DFT results

compound  symmetry  system  theory  ²⁷Al C$_Q$ [MHz]  Voronoi atomic spin population ρ [electrons]
wurtzite AlN  P6$_3$mc, #186  Zn–Zn complex (ZnAl–ZnAl), charge -1, spin 1/2, about Cs symmetry, nucleus: Al with 4 N at 1.86 to 1.90 Å, 1.86 Å from the atom with the most spin, mean of 2 alike  r²SCAN on HSE06 geometries  2.98  -0.002
α-Al$_2$O$_3$  -  Tc-on-Al substitution (TcAl), charge +1, spin 3/2, about C3 symmetry, nucleus: Al with 6 O at 1.82 to 2.05 Å, 2.72 Å from the atom with the most spin  r²SCAN on HSE06 geometries  5.88  0.002